(010) Ba16GdSc15O40 surface (Pm)
functional: r2SCAN meta-GGA
surface energy γ: 0.9 J/m2

V9Mn8Fe2 (I4/mmm), (001) surface
functional: r2SCAN meta-GGA
surface energy γ: 2.8 J/m2

Li4Ti5O12 (C2/c), (001) surface
functional: r2SCAN meta-GGA
surface energy γ: 0.8 J/m2

(02-21) Lu2OsAl3 surface (R-3m)
functional: r2SCAN meta-GGA
surface energy γ: 1.6 J/m2

(1-10) Ag16PbMg7Ge8Se32 surface (P1)
functional: r2SCAN meta-GGA
remark: may be polar
surface energy γ: 0.4 J/m2

(20-1) Cd6Si2As5I5 surface (C2)
functional: r2SCAN+rVV10
surface energy γ: 0.4 J/m2

CuHg8Cd7O16 (C2/m), (010) surface
functional: r2SCAN meta-GGA
surface energy γ: 0.8 J/m2

(21-1) Lu8O11 surface (Cc)
functional: DFT (PBEsol)
remark: may be polar
surface energy γ: 1.0 J/m2

(110) TiFeSb surface (P4_2/mmc)
functional: r2SCAN meta-GGA
surface energy γ: 1.3 J/m2

(110) magnesium pyrovanadate surface (C2/m)
functional: r2SCAN meta-GGA
surface energy γ: 0.7 J/m2

(210) half-Heusler titanium nickel stannide surface, no spin
functional: r2SCAN meta-GGA
surface energy γ: 2.1 J/m2

(201) YIrTe4 surface (Pnma)
functional: r2SCAN+rVV10
surface energy γ: 0.6 J/m2